According to PBE, TiSn3O8 in Immm (-3% uniaxial strain along [100]) has a longest distance from Ti to its first shell of neighbours of 2.042 Å and a mean transverse strain of 1.081 %.